{"formula": "monoclinic Ba2 Cu1 F14 Mo2", "sg": "C2/c", "xc": "r2SCAN+U", "formation energy [eV/atom]": -3.1}
{"formula": "monoclinic Ca2 Pd6 Sn1", "sg": "C2/m", "xc": "r2SCAN meta-GGA", "formation energy [eV/atom]": -0.6}